Calculated properties

1. COH/Rh(111): rev-vdW-DF2 d_min(C–Rh), adsorbate C to surface Rh 1.98 Å, d(C–O) in the adsorbate 1.33 Å, d(O–H) in the adsorbate 0.98 Å